Calculated properties

GGA-PBEsol predicts that polar orthorhombic Hf0.5Zr0.5O2 (space group 29) with cation-site B at 12.5% and compensating O vacancies on 3.12% of the O sublattice (stress-free, one quasi-random Hf14Zr14B4O62 cell) (remark: not checked against measurements) has a mean optical permittivity of 4.92.
ωB97M-V//ωB97X-D3(BJ) predicts that the gas-phase dissociation NEtMe2⁺ → CH2NMe2 + CH3⁺ (parent molecule: ethyldimethylamine) (remark: not checked against measurements) has a dissociation energy at 0 K of 5.53 eV.